Computed values

Ba2NdRuO6 [Fm-3m] | r2SCAN meta-GGA (remark: has imaginary modes) | most negative phonon frequency: -79 cm⁻¹ | largest phonon frequency in the Brillouin zone: 775 cm⁻¹
CdCu<sub>2</sub>SiSe<sub>4</sub> [I-42m], at T = 300 K | r2SCAN meta-GGA | lattice contribution to the thermal conductivity along a within one grain of size 100 nm: 1.7 W/mK | lattice thermal conductivity along the b axis within a single 100 nm grain: 1.7 W/mK | intragrain lattice thermal conductivity along c for a grain size of 100 nm: 1.3 W/mK
CdI2-type hafnium(IV) sulfide, mobile holes (h⁺) | r2SCAN+SOC (remark: The undoped crystal's own electrons and holes change the coefficient by 10 μV/K or more up to 10¹⁸ per cm³ at 900 K, and the second set's often at heavier doping and lower temperature too. Those values hang on the gap, and on giving electrons and holes the same relaxation time. r2SCAN usually makes a gap too narrow. HSE06 gives these bands a gap of 1.84 eV) | maximum power factor divided by relaxation time at 300 K: 12 ×10¹⁰ W/(m K² s) | maximum power factor divided by relaxation time at 600 K: 28 ×10¹⁰ W/(m K² s) | maximum power factor divided by relaxation time at 900 K: 55 ×10¹⁰ W/(m K² s)
sodium pyrosulphate (Na<sub>2</sub>S<sub>2</sub>O<sub>7</sub>) [P-1], at T = 300 K | r2SCAN meta-GGA | median mean free path of heat carriers: 3.6 nm | median group velocity v<sub>g</sub> of the heat carriers: 2.3 km/s | median relaxation time of heat-carrying phonons: 1.7 ps
RuNa<sub>3</sub>H<sub>7</sub> [P4<sub>2</sub>/mnm], electron transport | r2SCAN+SOC | thermoelectric power (TEP) at 600 K with doping of 1e+18 per cubic centimetre: -630 μV K⁻¹ | thermoelectric power (TEP) at 600 K with doping of 1e+19 per cubic centimetre: -432 μV K⁻¹ | thermoelectric power (TEP) at 600 K with doping of 1e+20 per cubic centimetre: -237 μV K⁻¹ | thermoelectric power (TEP) at 600 K with doping of 1e+21 per cubic centimetre: -78 μV K⁻¹
Ca5TiN4F2 [Amm2] | r2SCAN meta-GGA (remark: has imaginary modes) | most negative phonon frequency: -78 cm⁻¹ | largest phonon frequency in the Brillouin zone: 721 cm⁻¹ | highest zone-centre LO frequency: 706 cm⁻¹
Cd2Zn2TeSe3 [C2] | r2SCAN+rVV10 and r2SCAN | second-order elastic constant C<sub>11</sub>: 81.1 GPa | second-order elastic constant C<sub>12</sub>: 48.4 GPa | second-order elastic constant C<sub>13</sub>: 38.0 GPa | second-order elastic constant C<sub>22</sub>: 74.1 GPa | second-order elastic constant C<sub>23</sub>: 49.6 GPa | second-order elastic constant C<sub>33</sub>: 85.1 GPa
scandium tantalum cobalt antimonide ScTaCo2Sb2 [Pmn21, #31], free holes | r2SCAN+SOC (remark: The undoped crystal's own electrons and holes change the coefficient by 10 μV/K or more up to 10¹⁹ per cm³ at 900 K, and the second set's often at heavier doping and lower temperature too. Those values hang on the gap, and on giving electrons and holes the same relaxation time. HSE06 gives these bands a gap of 1.21 eV) | thermoelectric power (TEP) at 600 K with doping of 1e+18 per cubic centimetre: 655 μV K⁻¹ | thermoelectric power (TEP) at 600 K with doping of 1e+19 per cubic centimetre: 458 μV K⁻¹ | thermoelectric power (TEP) at 600 K with doping of 1e+20 per cubic centimetre: 266 μV K⁻¹ | thermoelectric power (TEP) at 600 K with doping of 1e+21 per cubic centimetre: 129 μV K⁻¹